{"compound": "near-interface regular Si–O bond, a-La2O3 on a-SiO2", "system": "2.7 Å into the amorphous SiO2 from interface 1, total charge 0, reaction: Si-O + a free H atom → Si• + H-O", "method": "DFT (r2SCAN)", "remark": "one path at one site in one model; an end point may not be fully relaxed; may include a change elsewhere in the stack; more than one step, with one saddle converged; not checked against measurements", "energy of the transition state relative to the neutral site alone and a free H atom [eV]": 0.21}
{"compound": "gas-phase reaction BiH2(SMe) → BiH2 + SMe", "method": "r2SCAN-D4//PBE0-D3(BJ)", "remark": "not checked against measurements", "bond dissociation enthalpy at 298 K [kJ/mol]": 201.0}
{"compound": "Si dangling bond (backed by two Si and one O) with P in place of the Si near the interface of HfO2/SiO2 on Si(001)", "system": "0.6 Å inside the Si from interface 1, where its top (001) surface meets SiO2", "method": "hybrid DFT (HSE06)", "remark": "one site in one model; one charge is only metastable; this method missed its lab check", "transition level above valence band of Si (+1/0) [eV]": -0.35}
{"compound": "the aqueous reaction HF + Si(OH)(NH2)2(NHSiH3) → SiH3(NH2) + SiF(OH)(NH2)2", "system": "undissociated molecules at 1 mol/L in pure water, no explicit solvent", "method": "r2SCAN-D4/SMD//B3LYP-D4", "remark": "checked against only a few measurements; the continuum hydrates HF too weakly", "Gibbs energy of reaction at 25 °C [kJ/mol]": -87.0}
{"compound": "polar orthorhombic (Pca21) ZrO2 with N on 3.12% of the anion sites and H on 3.12% of the anion sites", "system": "Zr32O60N2H2 supercell, cell shape and volume relaxed to zero stress", "method": "r2SCAN+rVV10", "remark": "not checked against measurements", "theoretical band gap (counting any defect levels) [eV]": 3.90}
{"compound": "Si(100) (bare, buckled dimers, p(2×2)) vs. Al2O3 (amorphous, 7.2 OH nm⁻²)", "system": "initial uptake of SiCl4 with no inhibitor, p_precursor = 10 Pa", "method": "transition-state theory on rev-vdW-DF2//r2SCAN+rVV10 (no better than guessing on published processes)", "remark": "this method missed its lab check on sticking probabilities; first steps on ideal surfaces, not a film's selectivity; one patch of a glass that a learned potential made; the slab has a lower form; this approach missed its lab check on selectivity; uptake on Al2O3 may be too high; uptake on bare Si may be too low", "log10 of the uptake rate on bare Si over that on Al2O3 (400 °C)": -1.7, "log10 of the uptake rate on bare Si over that on Al2O3 (500 °C)": -1.5}
{"compound": "a-In–Ga–Zn–O with cation ratio In:Ga:Zn = 3:1:2", "system": "In atom (bonded to 6 O; 3.39 Å from the defect) at an O vacancy holding two H (charge 0; as two H on metals; the missing O was bonded to 2 In and 1 Ga; nearest metals Ga at 1.8 Å, In at 2.1 Å, In at 2.4 Å, Ga at 3.4 Å and Zn at 3.5 Å)", "method": "DFT (r2SCAN)", "remark": "such values missed their lab check, which had only other elements; a learned potential made the glass", "quadrupole coupling C_Q of ¹¹⁵In [MHz]": 269, "field-gradient asymmetry η": 0.69}
{"compound": "the fcc Cu(111) / Zr-terminated P6/mmm Zr4Al3(10-10) junction", "system": "listed from the bottom up, matched at 15:3 surface cells, strained by up to 2.5%, each crystal's close-packed rows turned from the last one's by 16°", "method": "PBEsol + Landauer transport", "remark": "the same calculation in r2SCAN missed its lab check on sharp joins of pure metals; an idealized interface", "specific resistance [fΩ m²]": 2.50, "mean electron reflection probability (incident from the lower Cu) [%]": 78.9, "mean electron reflection probability (incident from the upper Zr4Al3) [%]": 38.7, "Landauer conductance per area [×10¹⁵ S/m²]": 0.2350}
{"compound": "SiC (silicon carbide)", "space_group": "P63mc", "system": "phosphorus substituting for silicon at a (0001) quadruple Shockley-type stacking fault, (4,4) in Zhdanov notation,, 4H polytype, Zhdanov notation read towards the Si face, charge state +1", "method": "r2SCAN (VASP)", "Bader charge of P (on the site nearest the fault plane) [e]": 2.1, "shortest P-C distance (on the site nearest the fault plane) [Å]": 1.820, "displacement of P off its site (on the site nearest the fault plane) [Å]": 0.00, "Bader charge of P (far from the fault) [e]": 2.1, "shortest P-C distance (far from the fault) [Å]": 1.817, "displacement of P off its site (far from the fault) [Å]": 0.00}
{"compound": "bare (0001) surface of α-Al2O3", "system": "C atom (in C2F3O2; bonded to 3 F and C) of reacted CF3COOH (split into C2F3O2 (on Al) and H (on O)), surface concentration Γ = 0.73 nm⁻²", "method": "r2SCAN on r2SCAN+rVV10 geometries", "remark": "other products may be lower; less sure, as electrons probably drifted into a level that the hole pulls down", "Bader charge of C (with the core hole, counting its charge) [e]": 0.92, "adsorbate's gain of Bader electrons with the core hole (which overstates the charge transfer)": 0.19}
{"compound": "SiCl3CH2CHCH2* → SiCl2CH2CHCH2* + Cl* step on the Si-terminated PtSi(011) slab (axes b < a < c)", "method": "harmonic transition-state theory on rev-vdW-DF2", "remark": "this method missed its lab check on barriers", "log10 of the forward rate constant in s⁻¹ (200 °C)": 3.3, "log10 of the forward rate constant in s⁻¹ (300 °C)": 5.0, "log10 of the forward rate constant in s⁻¹ (400 °C)": 6.2, "log10 of the backward rate constant in s⁻¹ (300 °C, per site at unit coverages)": -4.1, "log10 of the reaction probability per collision from the gas (300 °C)": -0.1}
{"compound": "zinc blende cadmium telluride", "system": "interstitial H atom (H_{i}), charge +1, C3v symmetry, local vibrational mode: the 2nd highest of 2, a bend or wag of H across its bond to Te, 2-fold degenerate", "method": "DFT (r2SCAN)", "isotope shift of the harmonic wavenumber (D in place of the defect's H) [cm-1]": -87.9, "harmonic H/D wavenumber ratio (D in place of the defect's H)": 1.386}